otherwise H-saturated Si(111), reaction GeCl4(g) → GeCl3* + Cl* (dissociative adsorption) at two neighbouring top atoms (bare Si and bare Si), surface cell area 1.15 nm² | transition-state theory on HSE06-D3(BJ)//r²SCAN+rVV10 (remark: r2SCAN+rVV10 missed its lab check on barriers) | base-10 logarithm of the rate constant (s⁻¹) at 1000 °C, with the adsorbed state as the initial state: 12.3
amorphous InGaZnO4 with 6.9 OH/nm², reaction O-H* + Si2Cl6 → O-Si(SiCl3)Cl2* + HCl (first ligand exchange; SiCl3 = trichlorosilyl), surface cell area 1.16 nm² | transition-state theory on ωB97M-V//r²SCAN+rVV10 (remark: r2SCAN+rVV10 missed its lab check on barriers; a barrierless path may exist; a more strongly bound state lies off this path; one patch of a glass that a learned potential made; the products lie above the transition state) | base-10 logarithm of the rate constant (s⁻¹) at 100 °C, with the adsorbed state as the initial state: 7.3 | base-10 logarithm of the rate constant (s⁻¹) at 200 °C, with the adsorbed state as the initial state: 8.4 | base-10 logarithm of the rate constant (s⁻¹) at 300 °C, with the adsorbed state as the initial state: 9.1 | base-10 logarithm of the rate constant (s⁻¹) at 400 °C, with the adsorbed state as the initial state: 9.6
silanol-terminated SiO2(101) in the α-cristobalite structure, αOH = 4.9 OH/nm² (single silanols only), reaction O-SiH(NMe2)2* → O-SiH2(NMe2)* + MeN=CH2 (β-hydride elimination; following O-H* + SiH(NMe2)3 → O-SiH(NMe2)2* + HNMe2; the grafted Si is bonded to one O of the surface), surface cell area 1.63 nm² | transition-state theory on HSE06-D3(BJ)//r²SCAN+rVV10 (remark: not checked against measurements; a lower path may exist) | log10[k(100 °C)/s⁻¹]: -28.3 | log10[k(200 °C)/s⁻¹]: -19.7 | log10[k(300 °C)/s⁻¹]: -14.1 | log10[k(400 °C)/s⁻¹]: -10.2
otherwise H-covered Si(001)-2×1, reaction CH3* + H* → CH4(g) (recombinative desorption) at the two atoms of one dimer (Ge-CH3 and Ge-H), 2.36 nm² cell | transition-state theory on HSE06-D3(BJ)//r²SCAN+rVV10 (remark: r2SCAN+rVV10 missed its lab check on barriers) | log10[k(400 °C)/s⁻¹]: -4.8 | log10[k(600 °C)/s⁻¹]: -0.6 | log10[k(800 °C)/s⁻¹]: 2.0 | log10[k(1000 °C)/s⁻¹]: 3.9
Ge(100)-(2×1), with one Cl on each dimer atom, etch step (*Ge)GeCl3 + *Ge-Cl → *Ge-*Ge + GeCl4(g), where the two that stay were already bonded before the step (GeCl4 leaving, with a neighbour's Cl; once the site has reacted with 2 Cl2), 1.28 nm² cell | transition-state theory on rev-vdW-DF2//r²SCAN+rVV10 (remark: r2SCAN+rVV10 missed its lab check on barriers; includes the strain of a crowded layer) | lg(k/s⁻¹) for passage over the barrier at 25 °C: 10.3 | lg(k/s⁻¹) for passage over the barrier at 250 °C: 11.8
NH2/NH-terminated β-Si3N4(0001) (6.0 NH2 nm⁻², 6.0 NH nm⁻²), reaction N-Hf(NEtMe)3* + N2H4 → N-Hf(NEtMe)2(NHNH2)* + HNEtMe (co-reactant's ligand exchange; following N-H* + Hf(NEtMe)4 → N-Hf(NEtMe)3* + HNEtMe; the grafted Hf is bonded to one NH and one NH2 of the surface), surface cell area 1.50 nm² | transition-state theory on rev-vdW-DF2//r²SCAN+rVV10 (remark: r2SCAN+rVV10 missed its lab check on barriers; a higher saddle may lie on the way) | base-10 logarithm of the rate constant (s⁻¹) at 100 °C, with the adsorbed state as the initial state: 1.0 | base-10 logarithm of the rate constant (s⁻¹) at 200 °C, with the adsorbed state as the initial state: 3.6 | base-10 logarithm of the rate constant (s⁻¹) at 300 °C, with the adsorbed state as the initial state: 5.2 | base-10 logarithm of the rate constant (s⁻¹) at 400 °C, with the adsorbed state as the initial state: 6.4